gaseous Sn(O)H, name: hydridooxotin / binary-encounter-Bethe (BEB) theory on G0W0 levels//ωB97X-D3(BJ) (remark: this method missed its lab check) / peak total electron-impact ionisation cross-section 6.30 Å²
gaseous Si2H5Cl, name: chlorodisilane / binary-encounter-Bethe (BEB) theory on G0W0 levels//ωB97X-D3(BJ) (remark: this method missed its lab check) / peak total electron-impact ionisation cross-section 12.2 Å²